| Crystal | Space group | Functional | min. optical phonon freq. at Γ (imag. as negative) [cm⁻¹] |
|---|---|---|---|
| BeMgGe2As4 | I-42m | rVV10 | 78.27 |
| HfPb2GeO8 | Cmm2 | r²SCAN | 70.24 |